DFT results

According to EAM (force field), orthorhombic Al₂CuCo (space group Cmmm) has a bulk modulus B of 84 GPa.

At the PBE level, In2GaAl2P5 (space group R3m) shows a bulk modulus B of 71 GPa.

At the r2SCAN level, half-Heusler SnAuSc (space group F4̄3m) shows a bulk modulus B of 101 GPa.

At the PBEsol level, monoclinic Mg₄Se₃Te (space group Cm) shows a bulk modulus B of 45 GPa.

At the PET-OMAD-S (machine-learned potential) level, orthorhombic Cd₅S₂Se₂Te (space group Imm2) shows a bulk modulus B of 51 GPa.

According to SevenNet-0+D3(BJ) (machine-learned potential), Tl3Al3Se5Te (space group Cm) has a bulk modulus B of 29 GPa.

According to MACE-MPA-0 (machine-learned potential), Hf3ZrAl12 (space group Amm2) has a bulk modulus B of 121 GPa.

According to MACE-MPA-0 (machine-learned potential), hexagonal MoTiN₂ (space group P6̄m2) has a bulk modulus B of 347 GPa.

According to MACE-MPA-0+D3(BJ) (machine-learned potential), HfTi2SnO8 (space group Imm2) has a bulk modulus B of 206 GPa.

At the MACE-MPA-0 (machine-learned potential) level, AlGa2N3 (space group Cmc21) shows a bulk modulus B of 163 GPa.

According to SevenNet-0 (machine-learned potential), orthorhombic GaInPAs (space group Pmn2₁) has a bulk modulus B of 56 GPa.

According to PET-OMat-S (machine-learned potential), rhombohedral YbBaPBr (space group R3m) (remark: doubtful: it relaxed to a cell whose proportions differ from the given one's by over 8%) has a bulk modulus B of 34 GPa.

According to PET-MAD-S 1.6+D3(BJ) (machine-learned potential), cubic Ca₄SeS₃ (space group Pm3̄m) has a bulk modulus B of 58 GPa.

According to PBEsol, cubic PbSn₃Se₄ (space group Pm3̄m) has a bulk modulus B of 57 GPa.

According to PET-OMat-S (machine-learned potential), orthorhombic TaTiO₄ (space group Pmma) (remark: doubtful: it relaxed to a cell whose proportions differ from the given one's by over 8%) has a bulk modulus B of 94 GPa.

According to PET-OMat-S (machine-learned potential), orthorhombic Al₆As₂PSb₃ (space group Pmm2) has a bulk modulus B of 58 GPa.

At the PBEsol level, cubic Al₄AsP₃ (space group P4̄3m) shows a bulk modulus B of 83 GPa.

At the MACE-MPA-0+D3(BJ) (machine-learned potential) level, rhombohedral InSbSeTe₂ (space group R3m) shows a bulk modulus B of 30 GPa.

At the PBEsol level, Ge7Si5 (space group Cm) shows a bulk modulus B of 80 GPa.

At the PET-OMAD-S (machine-learned potential) level, Pd6BiSb3Se4 (space group Cm) shows a bulk modulus B of 70 GPa.

In the lab, NaCl (Fm-3m) shows a bulk modulus of 25.3 GPa (300 K, adiabatic). According to LAK, rock-salt sodium chloride (space group Fm3̄m) has a bulk modulus B of 33 GPa.

At the optB88-vdW level, hexagonal BiAu₂In (space group P6̄m2) shows a bulk modulus B of 71 GPa.

At the PET-OMat-S (machine-learned potential) level, rhombohedral GaIn₄P₅ (space group R3m) shows a bulk modulus B of 60 GPa.

At the PET-OMat-S (machine-learned potential) level, rhombohedral CrCdSe₂ (space group R3m) shows a bulk modulus B of 48 GPa.

At the PBE level, Cd2SeS (space group P-4m2) shows a bulk modulus B of 49 GPa.

According to SevenNet-0 (machine-learned potential), cubic W₃Mn (space group Fm3̄m) has a bulk modulus B of 280 GPa.

According to SevenNet-0 (machine-learned potential), antiperovskite SnCa₃O has a bulk modulus B of 53 GPa.

According to PET-OMat-S (machine-learned potential), trigonal AlInPSb (space group P3m1) has a bulk modulus B of 48 GPa.

At the PET-OMat-S (machine-learned potential) level, Hf2ZrTi3C2N4 (space group Amm2) shows a bulk modulus B of 245 GPa.

According to PET-MAD-S 1.6+D3(BJ) (machine-learned potential), orthorhombic GaAlIn₂P₂As₂ (space group Fmm2) has a bulk modulus B of 68 GPa.

At the PET-MAD-S 1.6 (machine-learned potential) level, InGaAl4N6 (space group Cm) shows a bulk modulus B of 190 GPa.

At the optB88-vdW level, cubic Te₅S₃ (space group Pm3̄m) shows a bulk modulus B of 59 GPa.